Q: What does MACE-MPA-0 (machine-learned potential) give for rhombohedral ZnCuBa$_{2}$ (space group R3m)?
A: The shear modulus (Hill average) is 7.03 GPa, the Young's modulus (Hill average) is 17.79 GPa, the elastic constant C11 is 28.85 GPa, the elastic constant C12 is 7.67 GPa, the elastic constant C13 is 5.83 GPa and the elastic constant C33 is 19.70 GPa.

Task: estimate the r2SCAN meta-GGA result for a neutral C interstitial in RuAl12 (space group Im-3) (26-atom cell).
Answer: largest shift of a host atom 0.115 Å

Task: estimate the optPBE-vdW result for hexagonal Au$_{3}$Mn (space group P6$_{3}$/mmc) (remark: not the ground state; doubtful: it includes the strain energy of another functional's geometry).
Answer: energy of formation 0.0 eV/atom

Q: What does DFT-LDA give for tetragonal NiIr$_{4}$Mo$_{5}$ (space group P4/mmm)?
A: The calculated band gap is 0.0 eV.

Task: estimate the r2SCAN meta-GGA result for Te substituting for P (6-fold site) in SrHfP2 (space group R3m) (1 in 14).
Answer: lattice constant a 3.910 Å, lattice constant c 21.30 Å, mean distance from the doped site to its 6 nearest neighbours 3.026 Å and change in volume per atom 2.118 %

Q: What does PET-OMat-S (machine-learned potential) give for cubic InCuPtHf (space group F$\bar{4}$3m)?
A: The lowest optical phonon at the zone centre (negative if imaginary) is 86.17 cm⁻¹.

Q: What does CAM-B3LYP give for monoclinic ScYN$_{2}$ (space group C2)?
A: The calculated widest gap near the Fermi level is 3.808 eV and the calculated gap between filled and empty levels is 3.808 eV.

Q: What does PET-OMat-S (machine-learned potential) give for the (100) orthorhombic AlTaB surface (space group Cmcm) (thickness t = 6.6 Å)?
A: The surface energy is 2.7 J/m2.

Task: estimate the r2SCAN+D3(BJ) result for the (100) tetragonal IrCs$_{2}$FCl$_{5}$ surface (space group I4mm) (thickness t = 3.6 Å).
Answer: ionization energy 5.9 eV

Task: estimate the rVV10 result for neutral V$_{S}$ (site 6 of 7) in trigonal Zr$_{2}$Hf$_{2}$S$_{7}$Se (space group P3m1) (calculated in a cell of 48 atoms) (remark: doubtful: the moment doesn't fit the electron count, so bands are partly filled on this k-mesh).
Answer: calculated widest gap near the Fermi level 0.494 eV and calculated gap between filled and empty levels 0.000 eV

Q: What does PET-MAD-S 1.6 (machine-learned potential) give for orthorhombic Hf$_{4}$SiC$_{2}$ (space group Cmcm)?
A: The energy of formation is -0.9 eV/atom.

Q: What does r2SCAN meta-GGA give for Cu$_{Ni}$ (site 2 of 4) in triclinic Ni$_{4}$Co$_{5}$Rh (space group P1) (site fraction 1/12)?
A: The density of states within about 0.4 eV of the Fermi level is 0.957 states/eV per atom, the spin polarisation near the Fermi level is -69.57 %, the net spin moment of the cell is 38.83 μB and the largest spin moment on one atom is 2.013 μB.